First-principles data

Crystal	Symmetry	Case	Functional	Remark	Result
a-TiO2 (4.1 OH/nm²)	-	trichloro(cyclopentadienyl)hafnium adsorbed, in-plane cell area 1.46 nm², pressure of the gas 10 Pa	transition-state theory on HSE06-D3(BJ)//r²SCAN+rVV10	not checked against measurements; one patch of a glass that a learned potential made	log10 of the equilibrium fractional coverage by the intact molecule, ignoring reactions (250 °C) 0.0
an extra Li atom in amorphous ZrSiO4	-	charge +1, Fermi level at mid-gap, mean over cells' lowest sites	PBEsol on r²SCAN geometries	not checked against measurements; a learned potential made the glass	solution energy (against bulk Li) -2.86 eV; solution energy (against a free Li atom) -4.53 eV
In4AsP3	P-43m, cubic	W interstitial (W_i), ordered compound, μi set to the pure elements	r²SCAN+rVV10 with HSE06 band edges	a lower state may be missing; not checked against measurements	formation energy with Fermi level in mid gap 4.69 eV; most stable charge with Fermi level in mid gap 2 e
SiGe (F-43m) with Ga on 0.926% of the Ge sites (2.2×10²⁰ cm⁻³)	-	ordered alloy, periodic array of neutral dopants, at the undoped r2SCAN lattice, no spin-orbit coupling	LAK on r²SCAN geometries	the same calculation in HSE06 missed its lab check	optical effective mass of the holes 0.308 m_e; unscreened plasma energy 0.985 eV
Al	Fm-3m, cubic	P randomly substituted for Al, 12.0 for every 100 atomic sites of the perfect crystal	DFT-PBEsol	-	shortest distance from P to the nearest P 3.09 Å; shortest distance from P to the nearest Al 2.42 Å; shortest distance from Al to the nearest Al 2.69 Å
monoclinic ZrO2	P2_1/c, monoclinic	Cu on the Zr site (CuZr), charge -2, spin 1/2, about C1 symmetry, nucleus: O with 1 Cu at 1.94 Å and 2 Zr at 2.01 to 2.11 Å, 1.94 Å from the atom with the most spin	DD-PBE0 on HSE06 geometries	-	isotropic ¹⁷O hyperfine coupling a -44.9 MHz; axial ¹⁷O hyperfine coupling b (A∥ = a + 2b) -12.1 MHz; quadrupole coupling eQVzz/h of ¹⁷O -2.24 MHz; net spin on the atom (in its Voronoi cell) 0.070 electrons
the 180° domain wall on (100) in tetragonal KNbO3	-	at -1% biaxial strain across the polar axis	r²SCAN+rVV10	this method missed its lab check	wall width 2ξ of a tanh profile 2.0 Å
the reaction Mo(NH)F* + H* → Mo(NH)* + HF* on Mo/N-terminated β-Mo2N(001)	-	-	harmonic transition-state theory on RPBE//rev-vdW-DF2	the barrier may be far too high, as the path may not begin at the reactant's lowest pose	log10 of the forward rate constant in s⁻¹ (200 °C, per site at unit coverages) -13.6; log10 of the forward rate constant in s⁻¹ (300 °C, per site at unit coverages) -8.8; log10 of the forward rate constant in s⁻¹ (400 °C, per site at unit coverages) -5.4